Q: What does LAK give for Ti2ZrHfSi8 in C222?
A: The theoretical band-gap energy is 0.00 eV.